According to r2SCAN+rVV10, a fluorine-terminated rutile SnO2(110) slab (4.7 on-top and 4.7 bridge-site F per nm²) that has adsorbed 4.7 HF per nm² (1.29 nm² supercell) (remark: a rebuilt layer, which a real surface needn't reach; sensitive to the slab's thickness) has a mean Bader charge of lifted surface Sn bonded to 4 F from the added atoms, before modification of 2.65 e and an average Bader atomic charge after the modification, for lifted surface Sn bonded to 4 of the added F of 2.82 e.